First-principles data

vanadium dioxide(R), at 10 gigapascals
functional: revTPSS
computed VBM–CBM gap: 0.00 eV
lab value: VO2 (monoclinic M) at ambient pressure: band gap 0.7 eV (approximate, insulating low-temperature phase)

Ba2TiPbO6 (P4/mmm)
functional: RPBE
remark: doubtful: it includes the strain energy of another functional's geometry
heat of formation: -2.26 eV atom⁻¹